Simulation summary

GaAs (F-43m) with Tl on 1.56% of the Ga sites (3.4×10²⁰ cm⁻³), periodic array of neutral dopants, at the undoped r2SCAN lattice, no spin-orbit coupling
functional: r²SCAN
remark: not checked against measurements
number of free carriers per dopant atom in the host bands: 0.00

F-doped 2H-MoSe₂ (P63/mmc, 6.25% of Se sites substituted, 2.0×10²¹ cm⁻³), layered bulk, q = 0 dopants in a periodic supercell, cell fixed at the host r2SCAN+rVV10 lattice, dopant site m, spin-orbit coupling not included
functional: LAK on r2SCAN+rVV10 geometries
remark: not checked against measurements; another form is close in energy, and other methods may prefer it; one dopant per cell can't show mixed charge states
number of free carriers per dopant atom in the host bands: 0.00